Simulation summary

Compound, Space group, Case, Theory, Remark, Result
mercury zinc telluride Hg3Zn2Te5, No. 44, "(100) slab, 8.9 Å thick layer", DFT-r2SCAN, -, electron affinity (EA) 3.96 eV
Fe-Pt-Ni compound Fe3Pt4Ni2, No. 12, -, SevenNet-0 (machine-learned potential), -, volume per atom 13.3 Å³/atom
zinc molybdenum fluoride ZnMoF6, No. 148, "(11-20) slab, 13.0 Å thick layer", HSE12s, -, highest spin magnetic moment among all atomic sites 1.301 Bohr magnetons
cupric tungstate (001), No. 14, 10.5 Å thick layer, N12, not the ground state, highest spin magnetic moment among all atomic sites 0.568 Bohr magnetons